Calculated properties

AlVO4 (space group F-43m)
functional: PET-MAD-S 1.6 (machine-learned potential)
bulk modulus B: 97 GPa

chalcopyrite ZnSiN2, under 3 GPa
functional: r2SCAN
direction-averaged lattice contribution to the thermal conductivity at room temperature: 60.04 W/m-K
basal-plane (⊥ c) lattice thermal conductivity at room temperature: 58.85 W/m-K
lattice contribution to the c-axis thermal conductivity at room temperature: 62.44 W/m-K
isotopically pure lattice thermal conductivity κ_pure at room temperature, averaged over x, y and z: 63.45 W/m-K

Sr2Sc2Si2PN5 (space group P1)
functional: HLE17
remark: doubtful
hole effective mass (harmonic mean over directions): 1.164 m_0

Bi2Te2O7 (space group C2/m), uniaxially strained by -1% along [100]
functional: DSH
calculated E_g: 4.36 eV

TiNbSiC (space group P-6m2)
functional: PET-OMat-S (machine-learned potential)
lowest zone-centre optic mode frequency (negative when imaginary): 102.2 cm^-1

Pb4ZnTeSe4 (space group I4/m)
functional: GFN1-xTB (tight binding)
elastic constant C44: 15.66 GPa
isotropic Poisson ratio (VRH): 0.318
speed of sound (longitudinal, polycrystalline): 3.565 km s⁻¹
speed of sound (shear waves, polycrystal): 1.841 km s⁻¹
Θ_D (elastic): 205.8 K

ZnTa2Se6 (space group P4_2/mnm)
functional: WC
calculated E_g: 0.00 eV

TiHf2Nb3C3 (space group R3)
functional: PBEsol
formation energy: -0.60 eV/atom

TiTaAl (space group P63/mmc)
functional: rev-vdW-DF2
calculated E_g: 0.00 eV

Ba2NF (space group R-3m)
functional: DD-r²SCANH
calculated E_g: 2.35 eV

Si2Se3 (space group R-3m), on the lattice of Ge2Se3
functional: SCAN
N(E) within ~0.2 eV of E_F: 0.249 states/eV per atom

H3F2 (space group P1), under 4.5 GPa
functional: rVV10
lowest zone-centre optic mode frequency (negative when imaginary): 59.97 cm^-1

ZrZnGa (space group F-43m)
functional: PBEsol
cell volume per atom: 18.3 Å^3/atom

VCu4 (space group C2/m)
functional: PBEsol
remark: not the ground state
speed of sound (longitudinal, polycrystalline): 5.350 km s⁻¹
speed of sound (shear waves, polycrystal): 2.651 km s⁻¹
Θ_D (elastic): 389.3 K

MgCd2Zn2Se5 (space group Imm2), on the lattice of MgCd2Zn2S5
functional: HISS
calculated E_g: 3.01 eV

BeZnTeS (space group Pm)
functional: r2SCAN
largest normal-mode wavenumber at the simulation cell's Brillouin-zone center: 519.1 cm^-1
mixing energy relative to BeZnTe2 and BeZnS2 in the Pmn21 structure: 85.86 meV/atom

K2MgCdBi2 (space group P-4m2)
functional: r²SCANh
calculated min. direct gap: 0.735 eV

Li2LaAgI6 (space group P-3m1)
functional: r2SCAN
density: 3.200 g/cc
average nearest-neighbor distance ⟨d_NN⟩: 2.783 angstrom
a-axis lattice constant: 8.919 angstrom
lattice parameter c: 7.697 angstrom
⟨d_NN⟩ (Li site, 12-fold coordination): 4.880 angstrom

BiSb3Se6 (space group Pmn2_1)
functional: rVV10
cell volume per atom: 29.0 Å^3/atom

ZnMoN2 (space group P6_3/mmc), +0.5% equibiaxial strain in (0001)
functional: r2SCAN
cell volume per atom: 9.9 Å^3/atom

Sc4TiVNi6 (space group C2/m)
functional: PBEsol
lowest zone-centre optic mode frequency (negative when imaginary): 31.33 cm^-1

TiTe2 (space group P6_3mc), +1.5% equibiaxial strain in (0001)
functional: HSE06+D3(BJ)
remark: without LO-TO splitting
top zone-centre optical mode: 308 cm^-1

TiCoAgCu (space group P4mm), under 4 GPa
functional: r2SCAN
dilatation ΔV/V: -2.582 %

NaAgTe (space group P4/nmm)
functional: r2SCAN
formation energy: -0.66 eV/atom